Computed values

Compound, Symmetry, System, Theory, Remark, Result
Pbcn-phase HfO₂ with Ce substituting 6.25% of the cations, -, "stress-free, one quasi-random Hf30Ce2O64 cell", DFT (r2SCAN), -, smallest pseudocubic lattice constant 4.943 Å; second-longest pseudocubic lattice parameter 5.240 Å; largest pseudocubic lattice parameter 5.739 Å
TiO₂ in the rutile structure, -, "(110) film strained 50% of the way to the lattice of MoO2, space group Imma", DFT-PBEsol, not checked against measurements, "ω_min of the optical phonons at Γ (24-atom cell, nonanalytic term excluded) 53 cm-1; ω_max(Γ) (optical modes, 24-atom cell, no LO-TO splitting) 795 cm-1"
cubic zinc-blende Ga₀.₇₅Sc₀.₂₅N with 8.33% of the cations substituted by B, -, "stress-free, one quasi-random Ga32Sc12B4N48 cell", r²SCAN+rVV10, not checked against measurements, energy relative to the wurtzite phase 48.4 meV per formula unit
amorphous indium-gallium oxide (1:2 In:Ga), -, "O atom (bonded to 2 In and 1 Ga at 1.85 to 2.22 Å), defect-free, quenched sample 2", LAK on r²SCAN geometries, such values missed their lab check; a learned potential made the glass, ¹⁷O NMR quadrupolar coupling parameter C_Q 5.43 MHz
organosilicate glass (SiCOH) with one methyl group to three Si (modelled as Si30C10O55H30), -, "one HF molecule, at one cell's bottleneck, centred 1.83 Å from the nearest atom of the undisturbed glass, closest contact F to H 2.10 Å", r²SCAN+rVV10, not checked against measurements; the glass is a bond-switching model; the gas only turns or shifts at the saddle; a lower path may be missing, "gas permeation barrier, taken as the maximum insertion energy along the easiest path through the glass with respect to the free gas -0.13 eV; bottleneck energy of the easiest diffusion path through the glass, relative to the most stable site 0.39 eV; zero-point energy correction to the permeation barrier 0.04 eV"
amorphous In-Ga-Zn oxide (In:Ga:Zn = 5:1:3), -, "In atom (bonded to 6 O at 2.07 to 2.26 Å), defect-free, quenched sample 2", r²SCAN with semicore states, "such values missed their lab check, which had only other elements; a learned potential made the glass", C_Q(¹¹⁵In) -228 MHz
wurtzite ZnO, P63mc, "vacancy of Zn next to interstitial H, charge 0, spin 1/2, about C1 symmetry, nucleus: Zn with 4 O at 1.93 to 2.01 Å, 2.01 Å from the atom with the most spin", DD-PBE0 on HSE06 geometries, -, zinc-67 nuclear quadrupole coupling constant (NQCC) 17.4 MHz; spin-up minus spin-down electron count in the atom's Voronoi cell 0.009 electrons
Ir(111) with 1.0×10¹⁴ Br/cm² on its terrace, -, "etch step *IrBr2 + *Br → IrBr3(g) (the Ir is an adatom, and takes Br from the terrace), 1.02 nm² cell", RPBE//r²SCAN+rVV10, not checked against measurements; the product is barely a minimum, ΔE_rxn before desorption of the products -0.08 eV
amorphous gallium-zinc oxide (2:1 Ga:Zn), -, "O atom (bonded to 3 Ga; 2.86 Å from the defect) at an O vacancy holding one H (charge -1; as H on metal; the missing O was bonded to 3 Ga; nearest metals Ga at 1.4 Å, Ga at 1.6 Å, Ga at 2.2 Å, Ga at 3.4 Å and Zn at 3.4 Å)", DFT (r2SCAN), "not checked against measurements; a learned potential made the glass; metals trap two of the electrons, and in HSE06 such forms are almost never as stable as charge +1; without the cell's charged background, about 0.2 eV higher per unit of positive charge; with the core hole its sign may differ", "initial-state O 1s core-level shift (CLS) from the mean O binding energy in the defect-free film -0.21 eV; O 1s BE shift (initial state only, same atom, defective minus pristine) -0.11 eV"
α-SiO₂(0001) (quartz) with 9.7 geminal Si–OH groups per nm², -, "Cl atom (bonded to Al; accepting an H bond from O) of intact adsorbed AlMe2Cl, coverage 0.70 per nm²", PBEsol ΔSCF on r²SCAN+rVV10 geometries, not checked against measurements, core-level Cl 2p3/2 binding-energy shift (relative to Cl bonded to Al in gaseous AlMe2Cl) -1.11 eV
rutile MgF2, P42/mnm, As on F's site, DFT (r2SCAN), this charge state isn't settled, "nearest-neighbour As–F distance, charge state +4 1.83 Å; As dopant offset from the lattice site at q = +4 1.32 Å; nearest-neighbour As–F distance, charge state +3 1.80 Å; As dopant offset from the lattice site at q = +3 1.46 Å; nearest-neighbour As–F distance, charge state +2 1.89 Å; As dopant offset from the lattice site at q = +2 1.15 Å"
"tetragonal (P42/nmc) ZrO2 with Y on 12.5% of the cation sites and compensating vacancies on 3.12% of the O sites, with the dopants filling adjacent cation planes in turn, normal to the polar phase's a axis", -, "stress-free, Zr28Y4O62 cell", DFT-PBEsol, "the same calculation in r2SCAN+rVV10 missed its lab check; the tetragonal cell is distorted, and is tetragonal only on average", "mean static dielectric constant at fixed strain 41.0; lowest principal low-frequency permittivity at constant strain, electronic plus ionic 26.1; intermediate principal static dielectric constant (strain-clamped) 38.5; maximum principal static dielectric constant, strain-clamped 58.3"
Si, -, "Sc at an interstitial site, charge 0, spin 3/2, about Td symmetry, nucleus: Si with 4 Si at 2.35 to 2.36 Å, 5.96 Å from the atom with the most spin, mean of 12 alike", hybrid DFT (HSE06), the ground state is unsure; sensitive to the k-mesh; the isotropic part lacks core polarization, Si-29 contact hyperfine constant -5.65 MHz; anisotropic ²⁹Si hyperfine constant b (A∥ = a + 2b) -0.17 MHz
C₂H₄* → CH₂CH* + H* on the Si-terminated C54-TiSi₂(111) surface, -, -, r²SCAN+rVV10//rev-vdW-DF2, the same calculation in rev-vdW-DF2 missed its lab check, "E_TS − E_IS, with the adsorbed reactant as initial state 0.78 eV; transition-state energy referenced to the vapour-phase reactant -0.22 eV"
InGaZnO₄ in the amorphous state, -, "Ga atom (with a share of the trapped electrons; neighbours O at 1.85, 1.88 and 1.90 Å; nearest metal In at 2.64 Å; 1.59 Å from the defect) at an O vacancy (charge 0; the missing O was bonded to 1 In, 1 Ga and 1 Zn; nearest metals In at 1.4 Å, Ga at 1.6 Å, Zn at 2.3 Å, Zn at 2.8 Å and Zn at 3.0 Å)", DFT (r2SCAN), a learned potential made the glass, "gain ΔN_s in sphere-integrated s-state occupation, referenced to the same atom in the defect-free system 0.07"
TiO₂ in the rutile structure, -, "(101) film at +3% biaxial strain, space group P1, the ideal rutile cell's axes, single domain at 0 K and fixed strain", DFT (LDA), the same calculation in r2SCAN+rVV10 missed its lab check; seems to include a switch that may be irreversible; r2SCAN+rVV10 missed a lab check of how strain shifts anatase's soft mode; undoped rutile TiO2 comes out much too soft, "P_ind normal to the film (E = 1 MV/cm, softer sense) 30.65 μC cm⁻²; out-of-plane energy storage density at 1 MV/cm (softer polarity) 10.42 J/cm³"
gas-phase reaction BCl2(OMe) → BHCl2 + HCHO, -, -, PBE0-D3(BJ), not checked against measurements, "ΔH‡ (298 K), one step 274.7 kJ/mol; Δ‡S (one step, 298 K, 1 bar) -6 J/(mol K)"
one Cu adatom on freestanding perfect 1H-MoS₂ monolayer with the in-plane lattice expanded by 4% biaxially, -, at the transition state for passing through, r²SCAN+rVV10, -, distance from the sheet's mid-plane 0.00 Å; electrons lost by Cu according to Bader charge analysis 0.33 e; site-projected moment of Cu (Hirshfeld scheme) 0.10 μ_B; total spin moment of the cell 1 μ_B; shortest Cu–Mo interatomic distance 2.29 Å; shortest Cu–S interatomic distance 2.41 Å
electron-attachment-induced O₂CH loss from gas-phase Ru(O₂CH)₂ giving Ru(O₂CH)⁻, -, -, CCSD(T)//ωB97X-D3(BJ), not checked against measurements, reaction threshold energy from thermochemistry at 0 K 3.53 eV
Pca2₁ ZrO₂, -, "(111) film at +2% biaxial strain, uniform polarization reversal with the polar and spacer layers swapping roles", HSE06 on r²SCAN+rVV10 geometries, "not checked against measurements; may be too low, as this method's own top may lie elsewhere; another path to the same state is lower", ferroelectric switching energy barrier 41.7 meV per formula unit
4H-SiC, -, "F dopant on a C site, 4H polytype, hexagonal (h) C site, neutral, 1 unpaired electron, F relaxed off the site", DFT (r2SCAN), "rough, as a distortion around the defect is nearly unstable", stretching constant k(F–Si) for the nearest Si among atoms neighboring F or its starting site 15.6 eV/Å²; F–Si stretching force constant for the 2nd nearest Si atom among the neighbors of F and of its initial site -1.4 eV/Å²; radial force constant for the 3rd to 4th shortest F–Si contacts (counting Si atoms neighbouring F or its unrelaxed site) 1.6 eV/Å²
the reaction Ti(CH3CH(CH2)CH3)F3* + H* → TiF3* + CH3CH(CH3)CH3* on Al-terminated γ-TiAl(110), -, -, harmonic transition-state theory on rev-vdW-DF2, this method missed its lab check on barriers; a much lower path may exist, "lg(k_f/s⁻¹) at 200 °C, site-normalised, unit coverages 0.6; lg(k_f/s⁻¹) at 300 °C, site-normalised, unit coverages 2.9; lg(k_f/s⁻¹) at 400 °C, site-normalised, unit coverages 4.5; 300 °C reverse rate constant per site at unit coverages, log10(k/s⁻¹) 5.2"
surface step WO₂Cl₂* + Si* → WO₂Cl* + SiCl* on the (110) face of tungsten, -, -, rev-vdW-DF2, this method puts whole depositions too far uphill; a pose with a barely broken bond is lower, ΔE of reaction with adsorbates at infinite separation 0.03 eV
CuCl₂ (001), -, "reaction Cu(OCH3)2* → Cu vacancy + Cu(OCH3)2(g) at a top Cu atom (originally bonded to 4 Cl), 1.67 nm² cell", rev-vdW-DF2//r²SCAN+rVV10, not checked against measurements; a lower magnetic state may exist; a state may be metastable; its electronic state is in doubt, etch product desorption energy 3.29 eV